| crystal | space group | theory | result |
|---|---|---|---|
| Ca<sub>2</sub>Rh<sub>3</sub>IrAs<sub>4</sub> | P-4m2, no. 115 | r²SCAN | mean Bader charge (Ca) 1.43 e; mean Bader charge (Rh) -0.50 e; mean Bader charge (Ir) -0.61 e; mean Bader charge (As) -0.18 e |
| Y<sub>3</sub>AgAl<sub>2</sub> | P4/mmm, no. 123 | r²SCAN | unscreened plasma energy of free electrons 3.12 eV; lowest plasmon 12.70 eV; sunlight absorbed by an opaque piece 44 %; daylight through a 10 nm film 19 %; width of hyperbolic range 0.00 eV; mean interband ε2 from 800 to 2500 nm 26 |